1. LiHgPS4 (I-4): HSE06 formation energy per atom -0.6 eV per atom
2. AuZn<sub>5</sub>Ga<sub>4</sub> (R-3m): HSE06 (remark: doubtful: it includes the strain energy of another functional's geometry) formation energy per atom 0.0 eV per atom
3. Fe<sub>9</sub>Ge (C2/m), ferromagnetic: r²SCAN (remark: doubtful: it includes the strain energy of another functional's geometry) formation energy per atom 0.0 eV per atom
4. Sr<sub>2</sub>Rh<sub>2</sub>Pd (Immm): r²SCAN formation energy per atom -0.4 eV per atom
5. NaAu3HfTe4 (P-43m): LDA (remark: doubtful: it includes the strain energy of another functional's geometry) formation energy per atom -0.4 eV per atom
6. MnTiSb2 (P-3m1): SCAN (remark: doubtful: it includes the strain energy of another functional's geometry) formation energy per atom -0.4 eV per atom
7. HfZr2S3Te3 (Cm): r2SCAN+D3(BJ) formation energy per atom -1.4 eV per atom
8. Na<sub>2</sub>CdBr<sub>4</sub> (Cmmm): HSE06 formation energy per atom -1.5 eV per atom
9. VSi<sub>4</sub>C<sub>5</sub> (R3m): MACE-MPA-0 (machine-learned potential) formation energy per atom -0.2 eV per atom
10. Co<sub>2</sub>LiSi (Fm-3m): PET-OMat-S (machine-learned potential) formation energy per atom -0.4 eV per atom
11. Ti<sub>5</sub>Al (P-62m): HSE06 (remark: doubtful: it includes the strain energy of another functional's geometry) formation energy per atom -0.2 eV per atom
12. BeHg<sub>3</sub>Se<sub>2</sub>Te<sub>2</sub> (Pmm2): r²SCAN formation energy per atom -0.3 eV per atom
13. ScNbCN (P-6m2): vdW-DF3-opt2 formation energy per atom -1.3 eV per atom
14. ScPt<sub>5</sub>In<sub>2</sub> (I4/mmm): LDA (remark: doubtful: it includes the strain energy of another functional's geometry) formation energy per atom -0.7 eV per atom
15. YGe2 (I41/amd): PBEsol formation energy per atom -0.6 eV per atom
16. Cu<sub>2</sub>CoTiSe<sub>4</sub> (I-42m): PBEsol formation energy per atom -0.3 eV per atom